First-principles data

With HSE, we obtain for TiV2W (#71) (under biaxial strain of -3% in the (100) plane) a density of states within about 0.2 eV of the Fermi energy of 0.998 states/eV per atom, a mean Fermi velocity ⟨vF⟩ of 3.743 10⁵ m/s, an E(ε) − E(0) of 26.05 meV/atom and a half-trace of the in-plane stress tensor (compression negative) of -9.566 GPa.
Calculations on Fe4MnPd3 (P4/mmm) with GGA-PBEsol yield a density of states within about 0.2 eV of the Fermi energy of 0.745 states/eV per atom, an electron spin polarization in an energy window around EF of -4.88 % and a max. atomic spin moment ms of 2.966 μB.
Calculations on Co2RuTa (#139) (+1.6% equibiaxial strain in (001), other strain components zero) with mBEEF yield a density of states within about 0.2 eV of the Fermi energy of 0.728 states/eV per atom and a mean Fermi velocity ⟨vF⟩ of 3.247 10⁵ m/s.
With LDA, we obtain for NiAs-type NbS (P63/mmc) (-2.25% uniaxial strain along [11-20]) a density of states within about 0.2 eV of the Fermi energy of 0.675 states/eV per atom and a mean Fermi velocity ⟨vF⟩ of 5.124 10⁵ m/s.
Calculations on GaSi3Sr4 (#25) (uniaxial [001] strain of -1%) with WC yield a density of states within about 0.2 eV of the Fermi energy of 0.346 states/eV per atom.
Calculations on Fe2Ni3Pd3 (#6) with LAK yield a density of states within about 0.2 eV of the Fermi energy of 0.650 states/eV per atom, an electron spin polarization in an energy window around EF of -62.31 % and a max. atomic spin moment ms of 3.078 μB.
With LDA, we obtain for LaY2B6 (R-3m) a density of states within about 0.2 eV of the Fermi energy of 0.441 states/eV per atom.
Calculations on Hf4Ru3Zn (#123) (under 6 GPa pressure) with HSE yield a density of states within about 0.2 eV of the Fermi energy of 0.149 states/eV per atom.
With GGA-PBEsol, we obtain for Au3CuSc4 (#123) (+1.5% equibiaxial strain in (001), other strain components zero) a density of states within about 0.2 eV of the Fermi energy of 0.768 states/eV per atom and a half-trace of the in-plane stress tensor (compression negative) of 3.469 GPa.
With GGA-PBEsol, we obtain for Fe2Ni5Pt (#65) a density of states within about 0.2 eV of the Fermi energy of 0.795 states/eV per atom, an electron spin polarization in an energy window around EF of -59.50 % and a max. atomic spin moment ms of 2.897 μB.
Calculations on NbPd8Ti (#83) with HSE yield a density of states within about 0.2 eV of the Fermi energy of 0.624 states/eV per atom.
Calculations on CaRuPtSi2 (I-4m2) with GGA-PBEsol yield a density of states within about 0.2 eV of the Fermi energy of 0.315 states/eV per atom.
With MS1, we obtain for GaNi2Pt (#119) a density of states within about 0.2 eV of the Fermi energy of 1.328 states/eV per atom and a mean Fermi velocity ⟨vF⟩ of 2.135 10⁵ m/s.
Calculations on Co2Si2Y (#139) with AM05 yield a density of states within about 0.2 eV of the Fermi energy of 0.577 states/eV per atom.
Calculations on HfZrW2Si2 (Amm2) with GGA-PBEsol yield a density of states within about 0.2 eV of the Fermi energy of 0.554 states/eV per atom.
Calculations on AgCrZr2 (#123) (under biaxial strain of -2% in the (001) plane) with rSCAN yield a density of states within about 0.2 eV of the Fermi energy of 0.944 states/eV per atom and a mean Fermi velocity ⟨vF⟩ of 3.185 10⁵ m/s.
Calculations on AuSnSb (C2) with r²SCAN yield a density of states within about 0.2 eV of the Fermi energy of 0.060 states/eV per atom.
Calculations on MgCoAu2B (P4/mmm) (on the lattice of MgCoCu2B) with BEEF-vdW yield a density of states within about 0.2 eV of the Fermi energy of 0.523 states/eV per atom, an electron spin polarization in an energy window around EF of -38.97 % and a max. atomic spin moment ms of 0.737 μB.
Calculations on Nb3Au2 (I4/mmm) with AM05 yield a density of states within about 0.2 eV of the Fermi energy of 0.698 states/eV per atom.
Calculations on Mg4La2PtAg (Amm2) with LDA yield a density of states within about 0.2 eV of the Fermi energy of 0.564 states/eV per atom.
With rVV10, we obtain for BiNTe2U2 (#115) a density of states within about 0.2 eV of the Fermi energy of 1.623 states/eV per atom, an electron spin polarization in an energy window around EF of 83.10 % and a max. atomic spin moment ms of 2.349 μB.
With GGA-PBEsol, we obtain for Ge2RuZr2 (#127) (uniaxial [110] strain of +1%) a density of states within about 0.2 eV of the Fermi energy of 0.354 states/eV per atom, an E(ε) − E(0) of 1.419 meV/atom and an applied uniaxial stress (σ > 0 for tension) of 2.574 GPa.
With mTASK, we obtain for CaNiSi2 (#194) (uniaxial [0001] strain of +2%) a density of states within about 0.2 eV of the Fermi energy of 0.255 states/eV per atom.
With SG4, we obtain for Al5Co4Pt (#123) (+1.6% equibiaxial strain in (001), other strain components zero) a density of states within about 0.2 eV of the Fermi energy of 0.430 states/eV per atom, an E(ε) − E(0) of 7.881 meV/atom and a half-trace of the in-plane stress tensor (compression negative) of 6.495 GPa.
With LAK, we obtain for AlRu2Ti (#123) a density of states within about 0.2 eV of the Fermi energy of 0.577 states/eV per atom and a mean Fermi velocity ⟨vF⟩ of 3.964 10⁵ m/s.
Calculations on O6RuSr3 (#12) with r²SCAN yield a density of states within about 0.2 eV of the Fermi energy of 0.441 states/eV per atom, an electron spin polarization in an energy window around EF of 100 % and a max. atomic spin moment ms of 1.443 μB.
With r²SCAN, we obtain for Cu3Au-type Pt3Ti (ε = -3% along [110], all other strain components zero) (remark: doubtful) a density of states within about 0.2 eV of the Fermi energy of 0.387 states/eV per atom and a mean Fermi velocity ⟨vF⟩ of 2.767 10⁵ m/s.
Calculations on Nb4Rh5V (#123) (+1.5% equibiaxial strain in (001), other strain components zero) with GGA-PBEsol yield a density of states within about 0.2 eV of the Fermi energy of 0.931 states/eV per atom and a half-trace of the in-plane stress tensor (compression negative) of 7.418 GPa.
With GGA-PBEsol, we obtain for VPd2Au (R-3m) a density of states within about 0.2 eV of the Fermi energy of 0.881 states/eV per atom, a mean Fermi velocity ⟨vF⟩ of 4.186 10⁵ m/s, a polycrystalline Poisson's ratio ν (Hill average) of 0.365, a longitudinal sound speed in the polycrystalline material of 4.583 km/s, an isotropic aggregate VS of 2.110 km/s and a θD from elastic constants of 288.4 K.
Calculations on FeMgSc2 (#123) (under biaxial strain of -2% in the (001) plane) with GGA-PBEsol (remark: doubtful) yield a density of states within about 0.2 eV of the Fermi energy of 0.506 states/eV per atom and a mean Fermi velocity ⟨vF⟩ of 3.560 10⁵ m/s.
With r²SCAN, we obtain for Ir3Pd (#59) (in the unit cell of Co3Pd) a density of states within about 0.2 eV of the Fermi energy of 1.091 states/eV per atom, a G_VRH of 233.8 GPa, a Hill-averaged Young's modulus of 637.2 GPa, a polycrystalline Poisson's ratio ν (Hill average) of 0.363, a longitudinal sound speed in the polycrystalline material of 6.745 km/s and an isotropic aggregate VS of 3.131 km/s.
With r2SCAN+SOC, we obtain for Ag2PtSr (#63) a density of states within about 0.2 eV of the Fermi energy of 0.324 states/eV per atom.